- beta-Ga2O3 in C2/m, Tc on Ga's site, charge +3, spin 1/2, on the Ga site with 4 O at a mean 1.84 Å, about Cs symmetry, nucleus: Tc with 4 O at 1.73 to 1.76 Å, part of the defect and with the most spin: DD-PBE0 on HSE06 geometries (remark: not checked against measurements) C_Q(⁹⁹Tc) -18.6 MHz
- cubic carbon in Fd-3m, Tc_C, charge +1, spin 1, about Td symmetry, nucleus: Tc with 12 C at 1.84 to 2.58 Å, part of the defect and with the most spin: PBEsol on HSE06 geometries (remark: not checked against measurements) C_Q(⁹⁹Tc) 0.00 MHz
- zinc-blende SiGe in F-43m, Tc on Si's site, an ordered alloy, charge 0, spin 1/2, about D2d symmetry, nucleus: Tc with 4 Ge at 2.42 to 2.43 Å, part of the defect and with the most spin: r2SCAN on HSE06 geometries (remark: not checked against measurements) C_Q(⁹⁹Tc) -32.2 MHz